First-principles data

- Ba4Cd2BiAs3 (space group Cm): GGA-PBEsol ΔHf -0.9 eV/atom